{"compound": "P21/c La2Si2O7(011) on I41/a CaMoO4(001)", "method": "r²SCAN+rVV10 with HSE06 band edges", "valence band step from the substrate to the film [eV]": 1.62, "conduction band step from the substrate to the film [eV]": 3.75}
{"compound": "film of hexagonal CdSe (11-20) on tetragonal CuInS2 (101)", "method": "r²SCAN+rVV10 with HSE06 band edges", "valence band step from the substrate to the film [eV]": -0.52, "conduction band step from the substrate to the film [eV]": -0.25}
{"compound": "film of cubic SrTiO3 (100) on cubic ZnTe (100)", "method": "r²SCAN+rVV10 with HSE06 band edges", "valence band step from the substrate to the film [eV]": -2.08, "conduction band step from the substrate to the film [eV]": -0.78}
{"compound": "film of cubic CdS (100) on cubic CuI (100), fit 2", "method": "r²SCAN+rVV10", "remark": "not checked against measurements", "valence band step from the substrate to the film [eV]": -2.04, "conduction band step from the substrate to the film [eV]": -2.06}
{"compound": "film of rhombohedral CrBr3 (0001) on InSe (0001) [P-6m2]", "method": "r²SCAN+rVV10 with HSE06 band edges", "valence band step from the substrate to the film [eV]": -1.75, "conduction band step from the substrate to the film [eV]": 0.15}
{"compound": "film of hexagonal BaAgSb (0001) on rhombohedral LiCoO2 (0001)", "method": "r²SCAN+rVV10 with HSE06 band edges", "valence band step from the substrate to the film [eV]": 3.28, "conduction band step from the substrate to the film [eV]": -0.62}
{"compound": "film of tetragonal AgGaSe2 (110) on tetragonal CdGeAs2 (110), fit 3", "method": "HSE", "remark": "this method missed its lab check", "valence band step from the substrate to the film [eV]": -0.70, "conduction band step from the substrate to the film [eV]": 0.24}
{"compound": "Pnma LaScO3(100) on I4mm Pb2ZrTiO6(100) [perovskite (110)]", "method": "r²SCAN+rVV10 with HSE06 band edges", "valence band step from the substrate to the film [eV]": -0.74}